First-principles data

crystal & symmetry & case & method & remark & result \\
\hline
monoclinic Ga$_2$O$_3$ & - & C$_{i}$ defect, charge state +2 & r2SCAN meta-GGA & such values missed their lab check, which had only other elements & initial-state Ga 2p BE shift vs. pristine bulk (one atom, 3.8 Å from defect center) 1.10 eV \\
GaInO$_4$Zn & P2/m, no. 10 & Al$_{Zn}$ defect, net charge +1, row-wise ordering of Ga and Zn atoms & r2SCAN meta-GGA & such values missed their lab check, which had only other elements & gallium 2p initial-state chemical shift in binding energy, referenced to the perfect lattice and averaged over the 4 atoms in the lower-valued of 2 distinct sets lying 3.3 Å from the centre of the defect 0.41 eV; initial-state Ga 2p core-level binding energy shift relative to the pristine crystal, averaged over 2 atoms at 3.3 Å from the defect center (higher value of 2 inequivalent site types at that distance) 0.53 eV; zinc 2p initial-state chemical shift in binding energy, referenced to the perfect lattice and averaged over the 2 atoms in the lower-valued of 2 distinct sets lying 3.3 Å from the centre of the defect 0.35 eV; Zn 2p BE(defective) − BE(pristine), initial state only, single atom, higher-valued of 2 kinds of site at 3.3 Å from the defect centre 0.47 eV; initial-state In 3d BE shift vs. pristine bulk (one atom, 3.5 Å from defect center) 0.30 eV \\